When CdCaTe$_{2}$ (space group P4/mmm, No. 123) is calculated with HISS, the minimum optical phonon frequency ω$_{min}$ at the Γ point (imaginary modes negative) is -31.51 cm^-1.
When ZnSiN2 (space group I-42d) is calculated with PET-MAD-S 1.6 (machine-learned potential), the minimum optical phonon frequency ω$_{min}$ at the Γ point (imaginary modes negative) is 186.7 cm^-1.
We ran r²SCAN on InGa$_{3}$PSb$_{2}$As (space group Pmm2, No. 25) (uniaxial strain ∥ [001]: -3%) and found that its minimum optical phonon frequency ω$_{min}$ at the Γ point (imaginary modes negative) is 57.87 cm^-1.
When MgZn$_{3}$S$_{3}$Te (space group Pmn2$_{1}$, No. 31) is calculated with MACE-MPA-0 (machine-learned potential), the minimum optical phonon frequency ω$_{min}$ at the Γ point (imaginary modes negative) is 56.81 cm^-1.
When orthorhombic Ga$_{2}$Se$_{3}$ is calculated with r²SCAN, the minimum optical phonon frequency ω$_{min}$ at the Γ point (imaginary modes negative) is 52.17 cm^-1, the average κ$_{L}$ at room temperature is 7.650 W/m-K and the average κ$_{L}$ at room temperature (isotopically pure) is 7.894 W/m-K. Measurements on Ga2Se3 (phase not stated) find a thermal conductivity of 0.5 W/(m K) (298 K).
When ZrIr$_{2}$In (space group Pmmm, No. 47) is calculated with GGA-PBEsol, the minimum optical phonon frequency ω$_{min}$ at the Γ point (imaginary modes negative) is 99.46 cm^-1, the electron-phonon coupling constant λ is 0.273 and the electronic mean free path at room temperature is 17.05 nm.
We ran GGA-PBEsol on Mg$_{5}$Co (space group P4/mmm, No. 123) and found that its minimum optical phonon frequency ω$_{min}$ at the Γ point (imaginary modes negative) is 87.79 cm^-1, its phonon-induced electrical resistivity parallel to the basal plane at room temperature is 7.085 uOhm cm, its phonon contribution to the c-axis resistivity at room temperature is 6.683 uOhm cm, its electron-phonon coupling constant λ is 0.184 and its electronic mean free path at room temperature is 19.18 nm.
When YScAg4 (space group C2/m) is calculated with r²SCAN, the minimum optical phonon frequency ω$_{min}$ at the Γ point (imaginary modes negative) is 76.40 cm^-1.
When TeS (space group P1, No. 1) (under biaxial strain of -1% in the (001) plane) is calculated with r²SCAN (remark: doubtful: it relaxed to a cell whose proportions differ from the given one's by over 8%), the minimum optical phonon frequency ω$_{min}$ at the Γ point (imaginary modes negative) is 48.76 cm^-1, the average electronic part of the relative permittivity is 9.820 and the directionally averaged long-wavelength refractive index is 3.134.
When Ni$_{5}$Al (space group Cmmm, No. 65) is calculated with MACE-MPA-0 (machine-learned potential), the minimum optical phonon frequency ω$_{min}$ at the Γ point (imaginary modes negative) is 166.5 cm^-1.
We ran PET-OMat-S (machine-learned potential) on Ba$_{3}$SrTa$_{2}$O$_{9}$ (space group P$\bar{3}$m1, No. 164) (under biaxial strain of +1.2% in the (10$\bar{1}$0) plane) and found that its minimum optical phonon frequency ω$_{min}$ at the Γ point (imaginary modes negative) is -77.96 cm^-1.
When Li$_{2}$TaBiO$_{6}$ (space group R3, No. 146) (under biaxial strain of +1% in the (0001) plane) is calculated with r²SCAN, the minimum optical phonon frequency ω$_{min}$ at the Γ point (imaginary modes negative) is 160.8 cm^-1, the average electronic part of the relative permittivity is 5.327, the directionally averaged long-wavelength refractive index is 2.308 and the double refraction (n$_{e}$ − n$_{o}$) is 0.069.
When Sr5OSe4 (space group I4/mmm) (at 1 GPa) is calculated with HSE, the minimum optical phonon frequency ω$_{min}$ at the Γ point (imaginary modes negative) is -136.3 cm^-1.
We ran GAM on MgHg$_{3}$O$_{4}$ (space group P$\bar{4}$3m, No. 215) and found that its minimum optical phonon frequency ω$_{min}$ at the Γ point (imaginary modes negative) is 45.56 cm^-1.
We ran HSE on Sr$_{2}$CuO$_{4}$ (space group I4/mmm, No. 139) and found that its minimum optical phonon frequency ω$_{min}$ at the Γ point (imaginary modes negative) is 121.5 cm^-1.
When ZnCrF$_{6}$ (space group R$\bar{3}$, No. 148) (uniaxial strain ∥ [0001]: -1.2%) is calculated with HSE, the minimum optical phonon frequency ω$_{min}$ at the Γ point (imaginary modes negative) is 88.86 cm^-1.
When H3SBr (space group R3m) (+3% uniaxial strain along [1-100], other dimensions held) is calculated with PET-OMat-S+D3(BJ) (machine-learned potential), the minimum optical phonon frequency ω$_{min}$ at the Γ point (imaginary modes negative) is 99.87 cm^-1.
When Ge$_{2}$Se (space group Cmcm, No. 63) (pressurized to 2 GPa) is calculated with rVV10, the minimum optical phonon frequency ω$_{min}$ at the Γ point (imaginary modes negative) is 45.11 cm^-1.
We ran r2SCAN+rVV10 on VWSe$_{2}$Te$_{2}$ (space group P$\bar{6}$m2, No. 187) and found that its minimum optical phonon frequency ω$_{min}$ at the Γ point (imaginary modes negative) is 21.44 cm^-1.
We ran r²SCAN on La$_{2}$TaNb$_{3}$Ir$_{4}$ (space group C222, No. 21) and found that its minimum optical phonon frequency ω$_{min}$ at the Γ point (imaginary modes negative) is 77.08 cm^-1.
We ran GGA-PBEsol on La$_{3}$Y$_{3}$InGa$_{2}$Ge$_{3}$ (space group C2, No. 5) (under biaxial strain of +1.5% in the (001) plane) and found that its minimum optical phonon frequency ω$_{min}$ at the Γ point (imaginary modes negative) is 64.32 cm^-1.
We ran HSE on MnOsAl (space group P4/nmm) (-1% uniaxial strain along [100]) and found that its minimum optical phonon frequency ω$_{min}$ at the Γ point (imaginary modes negative) is 126.6 cm^-1.
We ran r²SCAN on NaBrF$_{2}$ (space group P6$_{3}$/mmc, No. 194) (-1.5% [0001] uniaxial strain, lateral dimensions fixed) and found that its minimum optical phonon frequency ω$_{min}$ at the Γ point (imaginary modes negative) is -47.77 cm^-1, its average electronic part of the relative permittivity is 2.380, its directionally averaged long-wavelength refractive index is 1.543 and its double refraction (n$_{e}$ − n$_{o}$) is 0.266.
We ran GGA-PBEsol on SiGe (space group P3m1) and found that its minimum optical phonon frequency ω$_{min}$ at the Γ point (imaginary modes negative) is 63.98 cm^-1.